{"formula": "A15 V₃Au", "sg": "Pm3̄n", "case": "+0.75% biaxial strain in the (111) plane", "xc": "HSE", "DOS within ~0.2 eV of EF [states/eV per atom]": 0.598}